Computed values

Calculations on NO adsorbate on the clean (111) surface of copper (molecular adsorption, coverage 1.14 nm⁻²) with RPBE yield a minimum N-Cu distance between adsorbate N and surface Cu of 2.02 Å.